B4N3P (Amm2) by WC (remark: doubtful: it includes the strain energy of another functional's geometry) => heat of formation -0.84 eV per atom
URhSn5 (P4/mmm) by LDA => heat of formation -0.17 eV per atom
CaFe2C2 (I4/mmm) by PET-OMat-S (machine-learned potential) => heat of formation -0.15 eV per atom
Ca2BO3F (R-3c) by optB88-vdW (remark: doubtful: it includes the strain energy of another functional's geometry) => heat of formation -3.20 eV per atom
Fe5Ga (P4/mmm) by r2SCAN+rVV10 => heat of formation -0.05 eV per atom
PbGe4O9 (lead tetragermanate) (C2) by WC => heat of formation -1.62 eV per atom
ScAuGa (P-62m) by SevenNet-0 (machine-learned potential) => heat of formation -0.76 eV per atom
SrCu3O4 (P4/mmm) by r2SCAN => heat of formation -1.33 eV per atom